We ran HSE06//r2SCAN+rVV10 on the reaction OH(surface) + HBr(g) → Br(surface) + H2O(g) on hydroxylated monoclinic ZrO2(-111), with 4.5 bridging OH per nm², after replacing 0.8 OH per nm² by Br (1.33 nm² cell) (remark: not checked against measurements) and found that its mean reaction energy between zero coverage and this coverage is -0.75 eV.

We ran RPBE//r2SCAN+rVV10 on the reaction O-SiMe2(NMe2)* + H → O-SiMe(NMe2)* + CH4 (ligand's removal by a hydrogen atom; following O-H* + SiMe2(NMe2)2 → O-SiMe2(NMe2)* + HNMe2; the grafted Si is bonded to one O of the surface) on alpha-cristobalite SiO$_{2}$ (101) surface, single silanol coverage 4.9 /nm² (lateral cell area of 1.63 nm²) (remark: not checked against measurements) and found that its energy barrier measured from the adsorbed state is 1.00 eV, its transition-state energy relative to the separated reactants is 1.05 eV, its barrier for the back reaction of the adsorbed products is 1.87 eV and its overall activation energy, largest rise from any state to a later one, with desorption included is 1.05 eV.

We ran HSE on an O vacancy near the interface of amorphous HfO2 on amorphous InGa3Zn2O8 (1.4 Å into the amorphous InGa3Zn2O8 from interface 1, total charge +1, reaction: H in the O vacancy → the vacancy + H on a nearby anion) (remark: one path at one site in one model; not checked against measurements) and found that its energy barrier from the initial state to the transition state is 0.74 eV, its reverse reaction barrier is 1.36 eV and its reaction energy is -0.62 eV.

When wurtzite Al0.67Sc0.33N with Si on 4.17% of the cation sites and C on 4.17% of the anion sites (stress-free, one quasi-random Al30Sc16Si2C2N46 cell) is calculated with r2SCAN+rVV10, the (Z*$_{11}$ + Z*$_{22}$)/2 of N, mean, with axis 3 along c is -2.80 e, the mean BEC of N along c is -2.94 e, the (Z*$_{11}$ + Z*$_{22}$)/2 of C, mean, with axis 3 along c is -2.57 e and the mean BEC of C along c is -3.32 e.

When wurtzite AlN with B on 16.7% of the cation sites and Lu on 16.7% of the cation sites (stress-free, one quasi-random Al32B8Lu8N48 cell) is calculated with LDA, the open-circuit LA velocity along c, v$_{L}$^D is 8.08 km/s.

We ran r²SCAN on a Zn atom (bonded to 4 O; 3.29 Å from the defect) at interstitial H (charge -1; as H on metal; nearest metals Ga at 1.6 Å, In at 2.5 Å, Zn at 3.3 Å, Zn at 3.3 Å and In at 3.3 Å) in amorphous In-Ga-Zn-O (In:Ga:Zn = 2:2:1) (remark: such values missed their lab check; a learned potential made the glass; usually not the lowest form at this charge) and found that its QCC C_Q for Zn-67 is 28.3 MHz and its EFG tensor asymmetry is 0.35.

We ran r2SCAN+rVV10 on the reaction SiMe3(NMe2) → SiMe3* + NMe2* (SiMe3(NMe2) = (dimethylamino)trimethylsilane) on non-crystalline Al$_{2}$O$_{3}$ with an areal fluorine density of 7.2 atoms nm⁻² (slab cell with a surface area of 1.11 nm²) (remark: one patch of a glass that a learned potential made; the slab has a lower form) and found that its Si–F separation at the saddle point for the bond that forms is 1.90 Å, its N–Al separation at the saddle point for the bond that forms is 1.92 Å, its d$_{TS}$(Si–N) of the bond cleaved in the reaction is 2.09 Å and its lower bound on ν$_{imag}$ of the transition state is 61 1/cm.

When CH$_{2}$NH* → CH$_{2}$* + NH* on Si-terminated TaSi$_{2}$(10$\bar{1}$2) is calculated with optB88-vdW//rev-vdW-DF2 (remark: the same calculation in rev-vdW-DF2 missed its lab check; the surface itself rearranges), the E$_{a}$ from the adsorbed reactant is 0.97 eV and the transition-state energy relative to the gas-phase reactant is -1.10 eV.

We ran HSE on interstitial Zr in 4H-SiC (P63mc) (in the lowest form on its migration path) (remark: not checked against measurements) and found that its relaxation volume (charge state +4, electron reservoir at the VBM) is 21.0 Å3 and its relaxation volume in charge state +4 with the Fermi level at the conduction band minimum is 22.5 Å3.

When the Mn interstitial in monoclinic hafnium oxide (P2$_{1}$/c, #14) (in the lowest-energy configuration along its migration path) is calculated with r²SCAN (remark: the supercell may bias an open shell's anisotropy; not checked against measurements), the lowest diagonal component of the elastic dipole tensor in its principal axes, for charge state +2 and a Fermi level at the valence band edge (positive if it swells the crystal) is 4.0 eV, the intermediate principal value of the elastic dipole tensor (positive = expansive) for charge state +2, Fermi level at the VBM is 9.5 eV and the P$_{1}$ in the +2 charge state for E$_{F}$ = E$_{v}$ (elastic dipole principal values ordered P$_{1}$ ≥ P$_{2}$ ≥ P$_{3}$, positive for dilatation of the crystal) is 14.8 eV.

We ran LC-ωPBE-D3(BJ)/SMD//B3LYP-D4 on the cleavage of the Si–Si bond in the Si cluster model SiH(SiH$_{3}$)$_{2}$-SiH$_{3}$ by aqueous NH$_{2}$O⁻ (explicit solvation by 3 further H2O, 1 mol dm⁻³ etchant, associative mechanism as an alternative to the lowest route found) (remark: this method missed its lab check) and found that its Gibbs free energy barrier at 25 °C (largest rise from the reactants or any preceding minimum) is 91.5 kJ/mol.

We ran CCSD(T)//ωB97X-D3(BJ) on the gas-phase dissociative ionization e⁻ + c-Si5H10 → H9Si5⁺ (SMILES [SiH]1[SiH2][SiH2][SiH2][SiH2]1) + H + 2 e⁻ (parent molecule: cyclopentasilane) (remark: not checked against measurements) and found that its thermodynamic threshold (T = 0 K) is 10.41 eV.

We ran HSE06 (relaxed in HSE06) on interstitial oxygen in amorphous indium gallium zinc oxide (In:Ga:Zn = 1:1:2) (at a site where it rests at charge 0 as a peroxide ion, with O bonded to Ga at 2.14 Å, Zn at 2.16 Å, In at 2.22 Å, and O bonded to Ga at 1.91 Å, Zn at 2.10 Å, Zn at 2.11 Å) (remark: a learned potential made the glass; not checked against measurements, and a related check on crystals missed; the RPA puts such levels lower in energy; one site in one model) and found that its (2−/0) level's depth below the conduction band minimum is 0.89 eV.

We ran B2GP-PLYP-D3(BJ)//ωB97X-D3(BJ) on the gas-phase dissociative electron attachment e⁻ + BMe2(SiCl3) → BMe2⁻ + SiCl3 (remark: not checked against measurements) and found that its thermodynamic threshold (T = 0 K) is 3.82 eV.

When wurtzite ZnO ((0001) film at +2% biaxial strain) is calculated with r²SCAN (remark: not checked against measurements), the static dielectric constant in the c-plane, strain-clamped is 9.23 and the static dielectric constant along c at fixed strain is 10.16.

We ran ωB97M-V//ωB97X-D3(BJ) on the gas-phase dissociation Ge(iPr)Cl3⁻ → Ge(iPr)Cl2 + Cl⁻ (remark: not checked against measurements) and found that its ΔE$_{diss}$(0 K) is 1.68 eV.